Relaxed structures from a DFT study of Cu substituting for Al at the coincidence interface of RuAl(110) with Ti(0001)

They can include metastable forms and reference structures, such as a clean host or a free molecule. Learned potentials proposed many of the starting structures, and made any amorphous part.

A slab (Al59CuRu60Ti72, net moment 23.3 μB), relaxed in r2SCAN with the first 38 atoms held:
192
Lattice="8.9482 4.2182 0 -2.9827 12.6547 0 0 0 32.91" pbc="T T F"
Ti -0.05 1.439 13.501
Ti 7.728 8.187 13.545
Ti 4.975 8.47 13.54
Ti 6.72 10.925 13.5
Ti 3.974 11.203 13.536
Ti 5.659 13.474 13.548
Ti 2.778 13.701 13.467
Ti -0.127 13.909 13.457
Ti 6.041 5.853 13.583
Ti 3.259 6.085 13.623
Ti 0.498 6.358 13.594
Ti 2.273 8.807 13.621
Ti -0.477 9.043 13.622
Ti 1.592 3.727 13.684
Ti 1.17 11.446 13.688
Ti -1.696 11.624 13.747
Ti 4.458 3.516 13.753
Ti 4.365 16.001 13.763
Ru 5.856 7.551 15.637
Ru 5.816 11.782 15.647
Ru -0.094 3.385 15.675
Ru -0.136 7.584 15.672
Ru 2.866 7.565 15.673
Ru 2.815 11.728 15.696
Ru 5.859 3.344 15.783
Ru 2.894 3.369 15.753
Ru -0.166 11.747 15.761
Ru 5.826 15.987 15.783
Al 1.38 1.241 15.922
Al 1.354 13.876 15.913
Al 4.407 5.44 16.011
Al 7.379 5.45 15.969
Al 1.424 5.458 16.01
Al -1.681 9.682 16.003
Al 1.304 9.677 16.021
Al 4.324 9.673 15.977
Al 7.343 9.678 15.965
Al 4.301 13.88 15.953
Cu 1.506 5.724 4.729
Ti -0.708 7.309 6.399
Ti 1.522 2.248 6.464
Ti 5.985 4.285 6.548
Ti 3.154 4.557 6.522
Ti 7.633 6.66 6.491
Ti 4.795 6.854 6.485
Ti 6.496 9.198 6.533
Ti 3.676 9.466 6.496
Ti 0.901 9.694 6.513
Ti -1.912 9.918 6.522
Ti 5.379 11.824 6.49
Ti 2.521 12.057 6.519
Ti -0.307 12.281 6.517
Ti 4.201 14.397 6.512
Ti 1.355 14.65 6.514
Ti 5.836 16.723 6.563
Ti 0.332 4.753 6.68
Ti 2.035 7.165 6.674
Ti 0.087 1.501 8.726
Ti 6.209 5.92 8.744
Ti -0.557 8.933 8.733
Ti 6.744 10.848 8.704
Ti 3.921 11.078 8.722
Ti 5.563 13.436 8.749
Ti 2.741 13.675 8.736
Ti -0.097 13.888 8.729
Ti 4.547 3.585 8.815
Ti 1.764 3.796 8.829
Ti 3.395 6.127 8.818
Ti 0.557 6.395 8.844
Ti 7.824 8.221 8.847
Ti 5.017 8.477 8.753
Ti 1.061 11.314 8.768
Ti -1.738 11.529 8.796
Ti 4.377 16.008 8.812
Ti 2.254 8.795 8.853
Ti 1.46 2.195 11.22
Ti 7.581 6.605 11.224
Ti 4.807 6.879 11.234
Ti -0.792 7.395 11.209
Ti 6.473 9.273 11.239
Ti 3.685 9.52 11.236
Ti 5.329 11.855 11.189
Ti 2.504 12.048 11.216
Ti 4.209 14.4 11.227
Ti 1.345 14.63 11.209
Ti 5.968 4.261 11.316
Ti 3.152 4.51 11.323
Ti 0.351 4.776 11.305
Ti 2.013 7.144 11.285
Ti 0.876 9.743 11.258
Ti -1.91 9.949 11.251
Ti -0.302 12.258 11.268
Ti 5.829 16.683 11.297
Ru -0.113 1.238 17.969
Al 1.374 3.342 17.972
Al 4.359 3.336 17.995
Ru -0.125 5.447 17.99
Ru 2.873 5.448 18.009
Ru 5.862 5.453 17.994
Al -1.635 7.554 17.956
Al 1.362 7.557 17.961
Al 4.357 7.559 17.953
Al 7.342 7.562 17.951
Ru -0.148 9.663 18.011
Ru 2.851 9.664 18.002
Ru 5.839 9.665 17.982
Al -1.63 11.775 17.997
Al 1.354 11.771 17.977
Al 4.332 11.769 17.955
Ru -0.127 13.884 17.953
Ru 2.841 13.874 17.963
Ru 5.812 13.876 17.988
Al 4.347 15.992 18.007
Al 1.374 1.23 20.082
Ru -0.123 3.337 20.083
Ru 2.862 3.338 20.098
Ru 5.837 3.335 20.107
Al 1.362 5.446 20.11
Al 4.355 5.45 20.105
Al 7.34 5.446 20.104
Ru -0.13 7.552 20.078
Ru 2.856 7.557 20.078
Ru 5.844 7.557 20.075
Al -1.63 9.66 20.104
Al 1.363 9.663 20.114
Al 4.349 9.663 20.112
Al 7.328 9.665 20.109
Ru -0.134 11.771 20.1
Ru 2.85 11.773 20.087
Ru 5.83 11.772 20.078
Al 1.355 13.88 20.08
Al 4.335 13.882 20.101
Ru 5.839 15.992 20.107
Ru -0.106 1.217 22.196
Al 1.368 3.339 22.199
Al 4.359 3.338 22.239
Ru -0.128 5.447 22.22
Ru 2.856 5.447 22.211
Ru 5.824 5.434 22.202
Al -1.621 7.555 22.187
Al 1.363 7.555 22.189
Al 4.348 7.556 22.186
Al 7.33 7.553 22.183
Ru -0.13 9.663 22.212
Ru 2.855 9.664 22.221
Ru 5.838 9.664 22.223
Al -1.632 11.773 22.239
Al 1.358 11.771 22.201
Al 4.346 11.776 22.185
Ru -0.128 13.883 22.2
Ru 2.833 13.894 22.197
Ru 5.85 13.895 22.202
Al 4.346 15.992 22.224
Al 7.336 5.498 24.177
Al 4.339 13.831 24.177
Al 1.397 1.239 24.303
Ru -0.12 3.338 24.295
Ru 2.866 3.345 24.313
Al 1.369 5.444 24.319
Al 4.32 5.458 24.305
Ru -0.129 7.547 24.297
Ru 2.855 7.563 24.297
Ru 5.834 7.553 24.296
Al -1.594 9.653 24.305
Al 1.358 9.666 24.319
Al 4.348 9.665 24.323
Al 7.327 9.664 24.323
Ru -0.139 11.767 24.314
Ru 2.846 11.774 24.295
Ru 5.841 11.775 24.296
Al 1.33 13.873 24.303
Ru 5.889 3.34 24.493
Ru 5.786 15.991 24.493
Ru -0.248 1.105 26.293
Ru 5.973 5.328 26.29
Al 7.337 7.59 26.346
Al 4.337 11.738 26.346
Ru 2.975 14.005 26.293
Ru 5.701 14.001 26.291
Al 1.313 3.295 26.378
Ru 2.829 5.445 26.421
Ru -0.132 5.469 26.414
Al 4.384 7.495 26.38
Al -1.657 7.615 26.381
Al 1.363 7.555 26.377
Ru 2.859 9.641 26.414
Ru -0.103 9.666 26.421
Ru 5.837 9.664 26.419
Al 1.413 11.816 26.378
Ru -0.128 13.882 26.43
Al 4.235 3.348 26.48
Al -1.509 11.762 26.48

A slab (Al59CuRu60Ti72, net moment 23.2 μB), relaxed in r2SCAN with the first 38 atoms held:
192
Lattice="8.9482 4.2182 0 -2.9827 12.6547 0 0 0 32.91" pbc="T T F"
Ti -0.05 1.439 13.501
Ti 7.728 8.187 13.545
Ti 4.975 8.47 13.54
Ti 6.72 10.925 13.5
Ti 3.974 11.203 13.536
Ti 5.659 13.474 13.548
Ti 2.778 13.701 13.467
Ti -0.127 13.909 13.457
Ti 6.041 5.853 13.583
Ti 3.259 6.085 13.623
Ti 0.498 6.358 13.594
Ti 2.273 8.807 13.621
Ti -0.477 9.043 13.622
Ti 1.592 3.727 13.684
Ti 1.17 11.446 13.688
Ti -1.696 11.624 13.747
Ti 4.458 3.516 13.753
Ti 4.365 16.001 13.763
Ru 5.856 7.551 15.637
Ru 5.816 11.782 15.647
Ru -0.094 3.385 15.675
Ru -0.136 7.584 15.672
Ru 2.866 7.565 15.673
Ru 2.815 11.728 15.696
Ru 5.859 3.344 15.783
Ru 2.894 3.369 15.753
Ru -0.166 11.747 15.761
Ru 5.826 15.987 15.783
Al 1.38 1.241 15.922
Al 1.354 13.876 15.913
Al 4.407 5.44 16.011
Al 7.379 5.45 15.969
Al 1.424 5.458 16.01
Al -1.681 9.682 16.003
Al 1.304 9.677 16.021
Al 4.324 9.673 15.977
Al 7.343 9.678 15.965
Al 4.301 13.88 15.953
Cu 3.48 13.254 4.698
Ti 5.288 11.859 6.4
Ti 1.445 14.588 6.398
Ti 1.556 2.223 6.498
Ti 6.024 4.28 6.523
Ti 0.376 4.778 6.542
Ti 7.655 6.658 6.526
Ti 4.83 6.877 6.499
Ti 2.026 7.128 6.55
Ti -0.81 7.365 6.511
Ti 6.484 9.233 6.525
Ti 3.691 9.479 6.506
Ti 0.867 9.702 6.517
Ti -1.958 9.918 6.489
Ti -0.306 12.257 6.546
Ti 5.824 16.732 6.529
Ti 3.208 4.514 6.557
Ti 2.481 12.032 6.624
Ti 4.214 14.452 6.695
Ti 0.118 1.48 8.735
Ti 6.19 5.919 8.75
Ti 6.683 10.851 8.722
Ti -0.047 13.911 8.706
Ti 4.576 3.552 8.773
Ti 1.741 3.816 8.8
Ti 3.388 6.145 8.776
Ti 0.56 6.397 8.773
Ti 7.867 8.268 8.776
Ti 5.042 8.47 8.768
Ti 2.241 8.76 8.777
Ti -0.563 8.978 8.77
Ti 3.923 11.078 8.751
Ti 1.034 11.285 8.836
Ti -1.786 11.528 8.781
Ti 5.588 13.391 8.775
Ti 2.722 13.671 8.811
Ti 4.399 16.085 8.89
Ti 1.464 2.207 11.226
Ti 7.578 6.614 11.217
Ti 4.795 6.872 11.237
Ti -0.797 7.39 11.216
Ti 6.474 9.262 11.233
Ti 3.677 9.509 11.232
Ti -1.906 9.957 11.248
Ti 5.327 11.847 11.187
Ti 2.506 12.049 11.24
Ti 1.346 14.634 11.201
Ti 5.961 4.264 11.316
Ti 3.151 4.507 11.32
Ti 0.347 4.78 11.282
Ti 2.004 7.138 11.263
Ti 0.888 9.73 11.266
Ti -0.307 12.262 11.268
Ti 4.221 14.405 11.253
Ti 5.835 16.697 11.306
Ru -0.113 1.238 17.969
Al 1.374 3.342 17.972
Al 4.359 3.336 17.995
Ru -0.125 5.447 17.99
Ru 2.872 5.448 18.009
Ru 5.862 5.453 17.994
Al -1.635 7.554 17.956
Al 1.362 7.557 17.961
Al 4.358 7.559 17.953
Al 7.342 7.562 17.951
Ru -0.148 9.663 18.011
Ru 2.851 9.664 18.002
Ru 5.838 9.665 17.982
Al -1.63 11.775 17.997
Al 1.354 11.771 17.976
Al 4.331 11.769 17.955
Ru -0.127 13.884 17.953
Ru 2.841 13.874 17.963
Ru 5.812 13.876 17.988
Al 4.347 15.991 18.006
Al 1.374 1.229 20.082
Ru -0.123 3.336 20.083
Ru 2.862 3.338 20.098
Ru 5.837 3.335 20.107
Al 1.362 5.446 20.11
Al 4.355 5.45 20.105
Al 7.34 5.446 20.104
Ru -0.13 7.552 20.078
Ru 2.856 7.556 20.077
Ru 5.844 7.556 20.075
Al -1.63 9.659 20.104
Al 1.362 9.663 20.114
Al 4.349 9.663 20.112
Al 7.327 9.665 20.109
Ru -0.134 11.77 20.1
Ru 2.85 11.773 20.087
Ru 5.83 11.771 20.078
Al 1.355 13.88 20.08
Al 4.335 13.882 20.101
Ru 5.839 15.991 20.107
Ru -0.106 1.216 22.197
Al 1.368 3.338 22.2
Al 4.359 3.337 22.239
Ru -0.128 5.446 22.22
Ru 2.856 5.447 22.21
Ru 5.824 5.433 22.201
Al -1.621 7.554 22.187
Al 1.363 7.555 22.189
Al 4.348 7.556 22.186
Al 7.33 7.552 22.183
Ru -0.13 9.662 22.212
Ru 2.855 9.663 22.221
Ru 5.838 9.664 22.223
Al -1.632 11.772 22.239
Al 1.358 11.771 22.201
Al 4.346 11.775 22.185
Ru -0.128 13.882 22.2
Ru 2.833 13.894 22.197
Ru 5.85 13.895 22.202
Al 4.346 15.991 22.224
Al 7.336 5.498 24.176
Al 4.339 13.831 24.177
Al 1.397 1.238 24.302
Ru -0.12 3.337 24.295
Ru 2.866 3.344 24.313
Al 1.369 5.444 24.319
Al 4.319 5.458 24.304
Ru -0.129 7.547 24.297
Ru 2.855 7.563 24.297
Ru 5.834 7.553 24.296
Al -1.594 9.652 24.305
Al 1.358 9.666 24.319
Al 4.348 9.664 24.323
Al 7.327 9.664 24.323
Ru -0.139 11.766 24.314
Ru 2.847 11.773 24.295
Ru 5.841 11.775 24.296
Al 1.33 13.872 24.303
Ru 5.889 3.339 24.493
Ru 5.786 15.99 24.493
Ru -0.248 1.104 26.292
Ru 5.973 5.327 26.29
Al 7.337 7.589 26.346
Al 4.338 11.737 26.346
Ru 2.975 14.005 26.293
Ru 5.701 14 26.291
Al 1.313 3.294 26.378
Ru 2.829 5.444 26.421
Ru -0.132 5.468 26.414
Al 4.383 7.494 26.38
Al -1.657 7.614 26.381
Al 1.363 7.555 26.377
Ru 2.859 9.64 26.414
Ru -0.103 9.665 26.421
Ru 5.837 9.663 26.419
Al 1.414 11.815 26.378
Ru -0.128 13.882 26.43
Al 4.235 3.347 26.48
Al -1.509 11.761 26.48

A slab (Al59CuRu60Ti72, net moment 23.2 μB), relaxed in r2SCAN with the first 38 atoms held:
192
Lattice="8.9482 4.2182 0 -2.9827 12.6547 0 0 0 32.91" pbc="T T F"
Ti -0.05 1.439 13.501
Ti 7.728 8.187 13.545
Ti 4.975 8.47 13.54
Ti 6.72 10.925 13.5
Ti 3.974 11.203 13.536
Ti 5.659 13.474 13.548
Ti 2.778 13.701 13.467
Ti -0.127 13.909 13.457
Ti 6.041 5.853 13.583
Ti 3.259 6.085 13.623
Ti 0.498 6.358 13.594
Ti 2.273 8.807 13.621
Ti -0.477 9.043 13.622
Ti 1.592 3.727 13.684
Ti 1.17 11.446 13.688
Ti -1.696 11.624 13.747
Ti 4.458 3.516 13.753
Ti 4.365 16.001 13.763
Ru 5.856 7.551 15.637
Ru 5.816 11.782 15.647
Ru -0.094 3.385 15.675
Ru -0.136 7.584 15.672
Ru 2.866 7.565 15.673
Ru 2.815 11.728 15.696
Ru 5.859 3.344 15.783
Ru 2.894 3.369 15.753
Ru -0.166 11.747 15.761
Ru 5.826 15.987 15.783
Al 1.38 1.241 15.922
Al 1.354 13.876 15.913
Al 4.407 5.44 16.011
Al 7.379 5.45 15.969
Al 1.424 5.458 16.01
Al -1.681 9.682 16.003
Al 1.304 9.677 16.021
Al 4.324 9.673 15.977
Al 7.343 9.678 15.965
Al 4.301 13.88 15.953
Cu -0.456 3.676 4.711
Ti 1.463 2.25 6.401
Ti 6.578 9.175 6.432
Ti 5.99 4.299 6.539
Ti 3.166 4.518 6.54
Ti 4.845 6.87 6.525
Ti 2.019 7.142 6.504
Ti -0.764 7.342 6.477
Ti 3.726 9.462 6.513
Ti 0.896 9.708 6.544
Ti -1.928 9.936 6.495
Ti 5.36 11.799 6.498
Ti 2.52 12.053 6.502
Ti -0.316 12.288 6.537
Ti 4.194 14.408 6.534
Ti 1.336 14.639 6.511
Ti 5.844 16.736 6.534
Ti 0.397 4.82 6.7
Ti 7.619 6.625 6.653
Ti 5.088 8.499 8.75
Ti 6.726 10.816 8.708
Ti 3.89 11.085 8.735
Ti 5.571 13.423 8.737
Ti 2.733 13.67 8.735
Ti -0.106 13.908 8.725
Ti 0.125 1.464 8.767
Ti 4.567 3.585 8.81
Ti 1.758 3.766 8.825
Ti 6.153 5.887 8.83
Ti 3.346 6.15 8.756
Ti 0.59 6.456 8.838
Ti 2.273 8.737 8.778
Ti -0.583 8.966 8.753
Ti 1.072 11.328 8.775
Ti -1.754 11.517 8.796
Ti 4.389 16.036 8.799
Ti 7.858 8.267 8.857
Ti 1.467 2.196 11.219
Ti 7.583 6.613 11.243
Ti 4.793 6.879 11.238
Ti -0.797 7.394 11.216
Ti 6.479 9.268 11.229
Ti 3.683 9.518 11.233
Ti -1.91 9.947 11.248
Ti 5.328 11.851 11.188
Ti 2.504 12.053 11.222
Ti 4.214 14.4 11.228
Ti 1.343 14.63 11.21
Ti 5.979 4.25 11.323
Ti 3.163 4.515 11.316
Ti 0.359 4.781 11.306
Ti 2.015 7.151 11.271
Ti 0.889 9.736 11.251
Ti -0.305 12.255 11.265
Ti 5.828 16.682 11.3
Ru -0.113 1.238 17.969
Al 1.374 3.343 17.972
Al 4.358 3.337 17.995
Ru -0.125 5.447 17.99
Ru 2.872 5.448 18.009
Ru 5.862 5.453 17.995
Al -1.635 7.554 17.956
Al 1.362 7.557 17.961
Al 4.358 7.56 17.953
Al 7.342 7.562 17.951
Ru -0.148 9.663 18.011
Ru 2.851 9.664 18.002
Ru 5.839 9.665 17.982
Al -1.63 11.775 17.997
Al 1.354 11.771 17.977
Al 4.332 11.769 17.955
Ru -0.127 13.884 17.953
Ru 2.841 13.874 17.962
Ru 5.813 13.876 17.988
Al 4.347 15.992 18.007
Al 1.374 1.23 20.082
Ru -0.123 3.337 20.083
Ru 2.862 3.338 20.098
Ru 5.836 3.335 20.107
Al 1.362 5.446 20.11
Al 4.355 5.45 20.105
Al 7.34 5.446 20.104
Ru -0.13 7.552 20.078
Ru 2.856 7.557 20.078
Ru 5.844 7.557 20.075
Al -1.63 9.66 20.104
Al 1.363 9.663 20.114
Al 4.349 9.663 20.112
Al 7.327 9.665 20.11
Ru -0.134 11.771 20.1
Ru 2.85 11.773 20.087
Ru 5.83 11.772 20.078
Al 1.355 13.88 20.08
Al 4.334 13.882 20.101
Ru 5.839 15.992 20.107
Ru -0.106 1.217 22.197
Al 1.368 3.339 22.199
Al 4.359 3.338 22.239
Ru -0.128 5.447 22.22
Ru 2.856 5.447 22.211
Ru 5.824 5.434 22.202
Al -1.621 7.555 22.187
Al 1.363 7.555 22.189
Al 4.348 7.556 22.186
Al 7.33 7.553 22.183
Ru -0.13 9.663 22.212
Ru 2.855 9.664 22.221
Ru 5.838 9.664 22.223
Al -1.632 11.773 22.239
Al 1.358 11.771 22.201
Al 4.346 11.776 22.185
Ru -0.128 13.883 22.2
Ru 2.833 13.894 22.197
Ru 5.85 13.895 22.202
Al 4.346 15.992 22.224
Al 7.336 5.498 24.177
Al 4.339 13.831 24.177
Al 1.397 1.239 24.303
Ru -0.12 3.337 24.295
Ru 2.865 3.345 24.313
Al 1.369 5.444 24.319
Al 4.32 5.458 24.305
Ru -0.129 7.547 24.297
Ru 2.855 7.563 24.297
Ru 5.834 7.553 24.296
Al -1.594 9.653 24.305
Al 1.358 9.666 24.319
Al 4.348 9.664 24.323
Al 7.327 9.664 24.323
Ru -0.139 11.767 24.314
Ru 2.846 11.773 24.295
Ru 5.841 11.775 24.296
Al 1.33 13.872 24.303
Ru 5.888 3.34 24.493
Ru 5.786 15.991 24.493
Ru -0.248 1.105 26.293
Ru 5.973 5.327 26.29
Al 7.337 7.59 26.346
Al 4.338 11.738 26.346
Ru 2.975 14.005 26.293
Ru 5.702 14 26.291
Al 1.313 3.294 26.378
Ru 2.829 5.445 26.421
Ru -0.132 5.469 26.414
Al 4.384 7.495 26.38
Al -1.657 7.615 26.381
Al 1.363 7.555 26.377
Ru 2.859 9.641 26.414
Ru -0.103 9.665 26.421
Ru 5.838 9.664 26.419
Al 1.413 11.816 26.378
Ru -0.128 13.882 26.43
Al 4.235 3.348 26.48
Al -1.509 11.762 26.48
